Computed values

At the HSE06-D3(BJ)//r2SCAN+rVV10 level, the reaction Zr* + 4 F* + Sn(acac)2(g) → Zr vacancy + ZrF3(acac)(g) + SnF(acac)(g) at a top Zr atom (originally bonded to 6 F; already out on the surface, 6.4 Å from its lattice site) on fluorinated monoclinic ZrO2(-111), with 18.0 F per nm² (in a rebuilt form of the surface, 1.33 nm² cell) (remark: r2SCAN+rVV10 missed its lab check on which materials etch; the surface has many rebuilt forms, and lower ones may exist; the surface is metastable, as it has a lower form) shows an energy change of the overall reaction per etched atom of 2.00 eV.
According to r2SCAN molecular dynamics, the recoil ejection of HfS from the surface of reconstructed bare monoclinic HfO₂(001) with O then replaced by S at 0.9 per nm² (21.61 eV recoil along the outward surface normal applied to HfS as a unit, bridging ligands included, 5 Hf-O and 2 S-Hf surface bonds, Hf 0.88 Å beneath the topmost atom, 1.06 nm² supercell, T = 0 K, single MD trajectory, fragment taken as the kicked atoms with any ligands carried along, less any that detached) has a magnetic moment within the departing fragment's atomic spheres at 13.28 fs of 0.00 μ_B, a magnetic moment within the departing fragment's atomic spheres at 24.08 fs of 0.00 μ_B, a magnetic moment within the departing fragment's atomic spheres at 37.79 fs of 0.00 μ_B, a magnetic moment within the departing fragment's atomic spheres at 52.39 fs of 0.00 μ_B, a magnetic moment within the departing fragment's atomic spheres at 68.07 fs of 0.00 μ_B and a magnetic moment within the departing fragment's atomic spheres at 88.67 fs of 0.00 μ_B.